DFT results

We ran PET-OMat-S+D3(BJ) (machine-learned potential) on InGa₅P₆ (space group P3m1) and found that its elastic constant C44 is 35.71 GPa, its Poisson's ratio (Hill average) is 0.266, its Vickers hardness (empirical estimate) is 6.495 GPa, its longitudinal speed of sound in a polycrystal is 5.621 km/s, its transverse speed of sound in a polycrystal is 3.176 km/s and its elastic Debye temperature is 380.8 K. When Ra₂AsI (space group R3̄m) is calculated with PET-MAD-S 1.6 (machine-learned potential), the elastic constant C44 is 7.07 GPa, the Poisson's ratio (Hill average) is 0.320, the longitudinal speed of sound in a polycrystal is 2.311 km/s, the transverse speed of sound in a polycrystal is 1.188 km/s and the elastic Debye temperature is 109.6 K. When Ti₂NbSi₂ (space group P4/mbm) is calculated with PET-OMat-S (machine-learned potential), the elastic constant C44 is 102.9 GPa, the Poisson's ratio (Hill average) is 0.242, the longitudinal speed of sound in a polycrystal is 7.379 km/s, the transverse speed of sound in a polycrystal is 4.307 km/s and the elastic Debye temperature is 569.4 K. We ran DFT (PBEsol) on In4Ga3AlAs8 (space group P-4m2) and found that its elastic constant C44 is 41.70 GPa, its Poisson's ratio (Hill average) is 0.277, its Vickers hardness (empirical estimate) is 4.823 GPa, its longitudinal speed of sound in a polycrystal is 4.418 km/s, its transverse speed of sound in a polycrystal is 2.454 km/s and its elastic Debye temperature is 277.0 K. We ran DFT (PBEsol) on LaCuO₂ (space group P6₃/mmc) and found that its elastic constant C44 is 9.97 GPa, its highest zone-centre vibration of the computed cell is 712.3 cm⁻¹ and its Poisson's ratio (Hill average) is 0.390. When Ta₂MoIr (space group P4/mmm) is calculated with PET-OMat-S (machine-learned potential), the elastic constant C44 is 82.31 GPa, the Poisson's ratio (Hill average) is 0.358, the longitudinal speed of sound in a polycrystal is 4.581 km/s, the transverse speed of sound in a polycrystal is 2.153 km/s and the elastic Debye temperature is 282.6 K. When VTaP₂ (space group P3̄m1) is calculated with PET-OMat-S (machine-learned potential), the elastic constant C44 is 203.6 GPa, the Poisson's ratio (Hill average) is 0.226, the longitudinal speed of sound in a polycrystal is 6.095 km/s, the transverse speed of sound in a polycrystal is 3.627 km/s and the elastic Debye temperature is 488.9 K. When AgScS₂ (space group P3m1) is calculated with PET-OMAD-S (machine-learned potential), the elastic constant C44 is 14.71 GPa, the Poisson's ratio (Hill average) is 0.369, the longitudinal speed of sound in a polycrystal is 4.828 km/s, the transverse speed of sound in a polycrystal is 2.196 km/s and the elastic Debye temperature is 271.4 K.